Computed values

[mBEEF] In6GaPAs6 [R3m], neutral O interstitial, 42-atom cell, from the pure elements (remark: doubtful: it includes the strain energy of another functional's geometry): formation energy = -1.03 eV
[r²SCAN] Ga2PAs, (110) film, about 10 Å thick, with Sb for the outermost As: ionisation energy = 4.86 eV
[GGA-PBEsol] ordered PbS0.5Se0.5 [P4/nmm], neutral Se vacancy (V_Se), 32-atom cell, from the pure elements: formation energy = 2.06 eV
[EAM (force field)] TaAlCoCu3 [R3m] (remark: doubtful: the cell and its end members may not have kept one structure): ΔE_mix vs. F-43m TaAlCo4 and F-43m TaAlCu4 = 6.645 meV/atom
[r²SCAN] SrPt2In2 [P-1], Ga substituting for In (4-fold site), 1 in 12: N(E) within ~0.4 eV of E_F = 0.450 states/eV per atom
[HSE] InGa3P3As [Amm2], neutral P-on-In antisite (P_In), 32-atom cell, from the pure elements (remark: doubtful: it includes the strain energy of another functional's geometry): formation energy = 2.80 eV
[PET-MAD-S 1.6 (machine-learned potential)] SrCa2YPd [P4/mmm], neutral Ca vacancy (site 2 of 2), 30-atom cell, from the pure elements: formation energy = 0.92 eV
[r²SCAN] Zr4AuGa [P4/mcc], (101) surface, 8.4 Å film: average nearest-neighbour interatomic distance = 2.794 Å, slab thickness between the outermost nuclei = 6.753 Å, min. internuclear distance = 2.686 Å
[AM05] Ba6ZrS8 [Fm-3m], neutral Ba vacancy (V_Ba), 30-atom cell (remark: doubtful: the moment doesn't fit the electron count, so bands are partly filled on this k-mesh): calculated widest DOS gap near the Fermi level E_F = 2.104 eV, calculated occupied-unoccupied gap = 0.000 eV
[r²SCAN] ordered In0.75Ga0.25As [Cm], Pb at the Ga position (Pb_Ga) (site 1 of 2), 1 in 6: energy of substitution = 1.02 eV
[GGA-PBEsol] TaNbInC [P-6m2], Zr substituting for Ta, 1 in 8: N(E) within ~0.4 eV of E_F = 0.412 states/eV per atom
[vdW-DF-cx] PbSnS2 [Pmmn], (100)-oriented surface, 4.1 Å film: conduction band minimum below the vacuum level = 3.41 eV
[r²SCAN] magnesium orthosilicate [Cmc21], Mo at the Si position (Mo_Si), 1 in 6 (remark: doubtful: two programs disagree under PBEsol): maximum spin magnetic moment on a single atom = 1.150 μB
[vdW-DF3-opt1] Nb4InGaB2 [P-6m2], Ge at the In position (Ge_In), 1 in 4: N(E) within ~0.4 eV of E_F = 0.344 states/eV per atom
[vdW-DF-cx] LaCoIn5 [P4/mmm], Y substituting for La, 1 in 4: N(E) within ~0.4 eV of E_F = 0.477 states/eV per atom
[HSEsol] AgNi5Te8 [I-4m2], neutral Te vacancy (V_Te) (next to 1 Ag and 3 Ni), 28-atom cell: N(E) within ~0.4 eV of E_F = 0.420 states/eV per atom
[r2SCAN+SOC] Ta2NbWS8 [P3m1], neutral W vacancy (V_W), 48-atom cell (remark: doubtful: the cells may differ in a second way, such as a distortion that only some of them made, so their differences needn't come from the stated change): N(E) within ~0.4 eV of E_F = 0.582 states/eV per atom
[r²SCAN] Al3PAsSb [P3m1]: a-axis lattice constant = 4.082 Å, cell parameter along the c axis = 20.06 Å
[r2SCAN0] ZrTiGe4O12 [C2]: calculated widest DOS gap near the Fermi level E_F = 6.493 eV, calculated occupied-unoccupied gap = 6.493 eV
[PBEsol+DMFT] Mg4Au5Cu [P4/mmm], Mn at the Mg position (Mn_Mg) (14-fold site), 25% Mn: max. long-lived d moment (PM state) = 3.887 μB, largest instantaneous d-electron local moment = 3.971 μB
[vdW-DF2] Ba4ZnO [Cmcm] (remark: doubtful: it includes the strain energy of another functional's geometry): enthalpy of formation = -1.04 eV/atom
[vdW-DF3-opt1] MoPt2 [Immm], (100)-oriented surface, 8.2 Å film: calculated energy band gap = 0.00 eV
[r2SCAN+D3(BJ)] MgY2ScC [P4/mmm], neutral Y vacancy (V_Y), 30-atom cell: N(E) within ~0.4 eV of E_F = 0.856 states/eV per atom
[SevenNet-l3i5 (machine-learned potential)] Ca2IrCuN [P4/mmm], Sb at the Ir position (Sb_Ir), 1 in 6: energy of substitution = 0.27 eV